Computed values

Compound & System & Theory & Remark & Nuclear quadrupole coupling constant C_Q of ¹⁷O [MHz] & EFG asymmetry parameter η \\
\hline
amorphous InGaZnO$_{4}$ quenched at 3 K/ps & O atom (bonded to 1 In, 1 Ga and 2 Zn; to 1 In, 1 Ga and 1 Zn without the defect; 3.16 Å from the defect) at interstitial H (charge -1; as a hydroxyl; nearest metals Ga at 2.4 Å, Ga at 2.4 Å, Zn at 2.5 Å, In at 3.1 Å and In at 3.2 Å) & r2SCAN & such values missed their lab check; a learned potential made the glass; metals trap two of the electrons, and in HSE06 such forms are almost never as stable as charge +1; includes a lasting rearrangement of the glass & -2.47 & 0.80 \\